Simulation summary

optB88-vdW run on CdI2-type PtSe2 finished: density of states within about 0.2 eV of the Fermi level = 0.226 states/eV per atom, mean Fermi velocity = 4.660 10⁵ m/s
DFT-PBE run on PtPd5Si3 (Amm2), (010) surface, 16.8 Å film (remark: doubtful: the k-mesh, or the interpolation on it, may be too coarse) finished: density of states within about 0.2 eV of the Fermi level = 0.234 states/eV per atom
DFT-PBEsol run on CoNiSi4 (P4/mmm) finished: density of states within about 0.2 eV of the Fermi level = 0.200 states/eV per atom
r2SCAN+rVV10+SOC run on LaCo2Ge2 (I4/mmm) finished: density of states within about 0.2 eV of the Fermi level = 0.698 states/eV per atom
DFT-r2SCAN run on TiPt8(001) surface (I4/mmm), 3.9-Å-thick slab finished: density of states within about 0.2 eV of the Fermi level = 1.142 states/eV per atom
DFT-PBEsol run on TiPdSi2 (Pmn2_1) finished: density of states within about 0.2 eV of the Fermi level = 0.434 states/eV per atom
PBE+SOC run on face-centered cubic Pd(001) surface, 5.9-Å-thick slab finished: density of states within about 0.2 eV of the Fermi level = 2.171 states/eV per atom
DFT-PBEsol run on NiPt (R-3m), (10-10) surface, 6.2 Å film finished: density of states within about 0.2 eV of the Fermi level = 1.639 states/eV per atom, spin polarisation near the Fermi level = -55.89 %, largest spin moment on one atom = 0.869 μB
DFT (LDA) run on Cs2ZrPAs(010) surface (Immm), 10.7-Å-thick slab finished: density of states within about 0.2 eV of the Fermi level = 0.890 states/eV per atom
optB86b-vdW run on HfZr2N3(001) surface (Immm), 9.6-Å-thick slab finished: density of states within about 0.2 eV of the Fermi level = 0.386 states/eV per atom
DFT-PBE run on Tl2PbSnTe4, (100)-cut slab, approximately 7 Å in thickness, {0001}-oriented with respect to the parent hexagonal axes finished: density of states within about 0.2 eV of the Fermi level = 0.698 states/eV per atom
DFT-PBEsol run on WC-type NbN (P-6m2), (11-20) surface, 10.4 Å film finished: density of states within about 0.2 eV of the Fermi level = 0.460 states/eV per atom
DFT-PBEsol run on Ta2TiC3(10-10) surface (P-3m1), 10.8-Å-thick slab finished: density of states within about 0.2 eV of the Fermi level = 0.306 states/eV per atom
DFT-PBEsol run on InAl3As4 (I4/mmm) finished: density of states within about 0.2 eV of the Fermi level = 0.485 states/eV per atom
AM05 run on corundum-type Ti2O3(0001) surface, 7.0-Å-thick slab finished: density of states within about 0.2 eV of the Fermi level = 1.203 states/eV per atom
DFT-PBEsol run on MnRuP2(100) surface (Pmn2_1), 4.4-Å-thick slab (remark: doubtful) finished: density of states within about 0.2 eV of the Fermi level = 1.118 states/eV per atom
rev-vdW-DF2 run on HfZrSe2Te2 (Pm) finished: density of states within about 0.2 eV of the Fermi level = 0.221 states/eV per atom
DFT-PBEsol run on Zr2Si(101) surface (I4/mcm), 8.2-Å-thick slab finished: density of states within about 0.2 eV of the Fermi level = 0.883 states/eV per atom
DFT (LDA) run on TiVCo2Si2(100) surface (Pmn2_1), 5.4-Å-thick slab finished: density of states within about 0.2 eV of the Fermi level = 1.148 states/eV per atom
DFT (LDA) run on MnRhP4(110) surface (P2/m), 9.7-Å-thick slab finished: density of states within about 0.2 eV of the Fermi level = 0.528 states/eV per atom, spin polarisation near the Fermi level = -12.22 %, largest spin moment on one atom = 0.397 μB
DFT-PBEsol run on Na2Au3, (100)-cut slab, thickness: approx. 7 Å (remark: doubtful) finished: density of states within about 0.2 eV of the Fermi level = 0.380 states/eV per atom
DFT (LDA) run on HfTiC (R3m) finished: density of states within about 0.2 eV of the Fermi level = 0.573 states/eV per atom, mean Fermi velocity = 3.249 10⁵ m/s
rev-vdW-DF2 run on Mn2CuSn(100) surface (Ama2), 8.6-Å-thick slab finished: density of states within about 0.2 eV of the Fermi level = 0.815 states/eV per atom, spin polarisation near the Fermi level = -16.08 %, largest spin moment on one atom = 3.219 μB
DFT-r2SCAN run on MoSi2-type AlAu2(001) surface (I4/mmm), 17.5-Å-thick slab (remark: doubtful) finished: density of states within about 0.2 eV of the Fermi level = 0.242 states/eV per atom
rVV10 run on TiPtSi2, (010)-cut slab, ~11 Å thick, indexed on the ordered crystal's axes, outermost Si replaced by Ge finished: density of states within about 0.2 eV of the Fermi level = 0.728 states/eV per atom
DFT-PBEsol run on AuAg3(11-20) surface (R-3m), 4.3-Å-thick slab (remark: doubtful) finished: density of states within about 0.2 eV of the Fermi level = 0.277 states/eV per atom
DFT-PBE run on fluorite-type PtAl2 (Fm-3m) finished: density of states within about 0.2 eV of the Fermi level = 0.394 states/eV per atom, mean Fermi velocity = 9.879 10⁵ m/s
DFT-PBE run on B2 WMo(110) surface, 13.3-Å-thick slab finished: density of states within about 0.2 eV of the Fermi level = 0.674 states/eV per atom
MS2 run on LaRhGe3 (I4mm) finished: density of states within about 0.2 eV of the Fermi level = 0.330 states/eV per atom
vdW-DF-cx run on TiNiSi2 (Pmn2_1) finished: density of states within about 0.2 eV of the Fermi level = 0.353 states/eV per atom
DFT-PBEsol run on Sc2ZnAl(110) surface (Fm-3m), 4.7-Å-thick slab finished: density of states within about 0.2 eV of the Fermi level = 1.258 states/eV per atom
DFT-PBE run on HfZrSi2(010) surface (Pmc2_1), 10.6-Å-thick slab finished: density of states within about 0.2 eV of the Fermi level = 0.667 states/eV per atom